Simulation summary

According to PBEsol, a (110) slab of Sc-Pt-Ag-Zn compound ScPtAgZn (space group F$\bar{4}$3m, cubic) (thickness t = 9.0 Å) has a calculated band gap of 0.00 eV.
According to HISS, the titanium palladium silicide Ti$_{2}$PdSi$_{2}$ (space group P4/mbm, tetragonal) has a density of electronic states g(E) within roughly 0.4 eV on either side of the Fermi level of 0.339 states/eV per atom.
According to PET-OMat-S (machine-learned potential), the Fe-Ni-Ir-Ga compound Fe$_{5}$Ni$_{3}$Ir$_{3}$Ga (space group C2, monoclinic) has a polycrystalline shear modulus in the Voigt-Reuss-Hill approximation of 101.7 GPa, a Young's modulus (Voigt–Reuss–Hill average) of 239.0 GPa, a maximum phonon frequency at Γ (simulation cell) of 282.2 cm^-1, an energy relative to the composition-weighted average of Fe$_{5}$Ni$_{6}$Ga and Fe$_{5}$Ir$_{6}$Ga in their C2/m forms of 4.635 meV/atom, a polycrystalline Poisson's ratio ν (Hill average) of 0.175 and a v$_{L}$ (polycrystal) of 4.481 km/s.
According to PBEsol, Pd7Ni (space group Fm-3m) has a lattice parameter a of 7.676 angstrom.
At the HSE12s level, the Ba-Pt-Mn-Ga compound BaPtMnGa (space group Cm, monoclinic) shows a calculated band gap of 0.00 eV.
According to HLE16, the Si(010) surface (space group P2$_{1}$/m, monoclinic) (3.8 Å slab, dangling bonds saturated with H) has a calculated band gap of 3.66 eV. When bulk Si (crystalline, Fd-3m) is measured, the band gap is 1.1 eV.
At the TASK level, a (010) slab of Ag-Cu-Ni-Sn compound AgCuNiSn (space group Ama2, orthorhombic) (thickness t = 4.5 Å) shows a density of electronic states g(E) within roughly 0.2 eV on either side of the Fermi level of 0.413 states/eV per atom.
At the MS0 level, the Ti-Fe-Al compound Ti$_{3}$Fe$_{2}$Al (space group P4/mmm, tetragonal) shows a density of electronic states g(E) within roughly 0.2 eV on either side of the Fermi level of 0.470 states/eV per atom.
According to HSE06, a (001) film of Y5InTe4 (about 9 Å thick (on the ordered crystal's own axes), with Al for the outermost In) has a calculated band gap of 0.00 eV.
According to r2SCAN+SOC, the Ca-Al-Sn compound Ca$_{4}$AlSn$_{3}$ (space group I4/mcm, tetragonal) (remark: doubtful: it includes the strain energy of another functional's geometry) has a formation energy per atom of -0.66 eV atom⁻¹.
According to vdW-DF, a neutral N vacancy (site 4 of 4) in tantalum niobium nitride Ta$_{6}$NbN$_{7}$ (space group Amm2, orthorhombic) (28-site supercell, all Δμ = 0 relative to the elemental phases) (remark: doubtful: it includes the strain energy of another functional's geometry) has a formation enthalpy of 4.90 eV.
At the r²SCAN level, the neutral Ti self-interstitial in Nb$_{3}$TiC$_{2}$Ge$_{2}$ (space group P3m1, trigonal) (supercell of 32 atoms) shows a density of electronic states g(E) within roughly 0.4 eV on either side of the Fermi level of 0.421 states/eV per atom.
According to PBEsol, the tungsten indium oxide WInO$_{4}$ (space group P2$_{1}$/c, monoclinic) has an incompressibility of 182 GPa.
At the LDA level, a neutral Sc vacancy (16-fold site) in Sc-Cu-Al compound Sc$_{3}$Cu$_{2}$Al$_{7}$ (space group C2/m, monoclinic) (supercell of 36 atoms) shows a density of electronic states g(E) within roughly 0.4 eV on either side of the Fermi level of 0.430 states/eV per atom.
According to HSE06, a (11$\bar{2}$0) slab of barium gold phosphide Ba$_{2}$AuP (space group R$\bar{3}$m, rhombohedral) (thickness t = 18.5 Å) has an average nearest-neighbor distance ⟨d$_{NN}$⟩ of 3.190 angstrom, a z$_{max}$ − z$_{min}$ of the slab's atomic positions of 16.26 angstrom and a shortest interatomic distance of 3.028 angstrom.
At the rMS-RPBEl level, a (101) slab of hafnium palladium hydride Hf$_{2}$PdH$_{2}$ (space group I4/mmm, tetragonal) (thickness t = 12.2 Å) (remark: doubtful: it includes the strain energy of another functional's geometry) shows a γ$_{surf}$ of 1.89 J m⁻².
According to r2SCAN+rVV10, Co on the Fe site (next to 8 Fe) in Fe-Ir compound Fe$_{3}$Ir (space group Fm$\bar{3}$m, cubic) (on 1 of 24 sublattice sites) has a substitution energy of -0.29 eV.
At the r²SCAN level, the Sc-Ni-Zn-Ga compound Sc$_{4}$Ni$_{2}$ZnGa (space group R$\bar{3}$m, rhombohedral) shows an atomic volume of 17.1 Å^3/atom.
According to PBEsol, Li2MgZrSe2S2 (space group P2/m) has a D$_{calc}$ of 3.894 g/cm3, an average nearest-neighbor distance ⟨d$_{NN}$⟩ of 2.580 angstrom, a lattice parameter a of 6.458 angstrom, a lattice constant b of 3.766 angstrom, a c lattice constant of 6.519 angstrom and a cell angle beta (conventional cell) of 109.0 deg.
At the PET-OMAD-S (machine-learned potential) level, the Hf-Nb-Rh compound Hf$_{3}$NbRh$_{12}$ (space group Im$\bar{3}$m, cubic) shows an atomic volume of 14.6 Å^3/atom.
At the PBEsol level, MgZr2Rh (space group P4mm) (remark: without LO-TO splitting) shows a highest phonon wavenumber at q = 0 (without LO–TO splitting) of 284 cm^-1.
According to HSE06@PBE, the lithium fluoride LiF has a calculated widest DOS gap near the Fermi level E$_{F}$ of 11.64 eV and a calculated ε(lowest unoccupied) − ε(highest occupied) of 11.64 eV. Experiment gives it a band gap of 13.7 eV (single crystal, optical absorption).
According to PBEsol, Sc$_{4}$P$_{3}$Se (space group Pm$\bar{3}$m, cubic) has a maximum phonon frequency at Γ (simulation cell) of 321.6 cm^-1, a polycrystalline Poisson's ratio ν (Hill average) of 0.230, a v$_{L}$ (polycrystal) of 6.992 km/s, a transverse wave speed c$_{T}$ in a polycrystalline solid of 4.139 km/s and an elastic Debye temperature θ$_{D}$ of 517.1 K.
According to SCAN+rVV10, the Fe-Al compound FeAl (space group Imma, orthorhombic) has a net magnetic moment μ of 1.09 μB per atom.